Simulation summary

HSE gives the (100) Sr$_2$SiO$_3$Cl$_2$ surface in I4/m (top layer half a layer of Sr$_4$O$_4$Cl$_2$, then Si, from the bulk band edges) an electron affinity (EA) of -0.06 eV.
r²SCAN predicts that the (021) Ca$_2$(C$_2$O$_4$)Cl$_2$·2H$_2$O surface in C2/m (top layer O$_2$Cl, then C, from the bulk band edges) has an electron affinity (EA) of 3.57 eV.
r2SCAN+rVV10 gives the (10-11) TlBiTe$_2$ surface in R-3m (top layer half a layer of Bi, then Te, from the bulk band edges) an electron affinity (EA) of 3.86 eV.
r²SCAN predicts that the (001) ThOTe surface in P4/nmm (top layer Te, then Th, from the bulk band edges) has an electron affinity (EA) of 4.70 eV.
r²SCAN predicts that the (10-14) Ba$_4$Nb$_2$O$_9$ surface in P6$_3$/m (top layer 3 O, then NbO$_2$, from the bulk band edges) has an electron affinity (EA) of 1.04 eV.
HSE predicts that the (11-1) C$_6$H$_{12}$CaMnO$_{12}$ surface in C2/c (top layer H (out of CaCH$_2$O), then O, HO (out of H$_2$O), H (out of H$_2$O), CaCHO (out of CaCH$_2$O) and HO, from the bulk band edges) has an electron affinity (EA) of 2.10 eV.
HSE predicts that the (101) AgGaTeSe surface in I2$_1$2$_1$2$_1$ (top layer Te, then Ga, from the bulk band edges) has an electron affinity (EA) of 4.41 eV.
HSE predicts that the (21-30) hexagonal GdInO$_3$ surface (top layer half a layer of O, then 0.5 In (out of GdInO), half a layer of O, GdIn$_{0.5}$O$_2$ (out of GdInO$_3$) and GdInO$_3$, from the bulk band edges) has an electron affinity (EA) of 3.00 eV.